Simulation summary

Q: What does r2SCAN+rVV10 give for Ag3SiTe4 [I-42m]?
A: The bulk modulus is 50 GPa.

Q: What does DFT-r2SCAN give for Sc2Rh4ZnIn [R-3m]?
A: The interband ε2 (0.5 eV) is 62, the interband ε2 (0.75 eV) is 28, the interband ε2 (1 eV) is 35, the interband ε2 (1.25 eV) is 36, the interband ε2 (1.5 eV) is 28 and the interband ε2 (2 eV) is 13.

Q: What does r2SCAN+rVV10 give for Cs2TeI4Br2 [I4/mmm]?
A: The electrons per atom (filled shells, Cs 5p) is 6.0, the band centre from the valence band top (filled shells, Cs 5p) is -7.38 eV, the electrons per atom (filled shells, Te 5s) is 2.0, the band centre from the valence band top (filled shells, Te 5s) is -11.18 eV, the electrons per atom (filled shells, Te 5p) is 3.1 and the electrons per atom (filled shells, I 5p) is 5.4.

Q: What does DFT-r2SCAN give for ScTaRu [I4/mmm]?
A: The resistivity times mean free path along worst axis is 50.0 ×10⁻¹⁶ Ω m².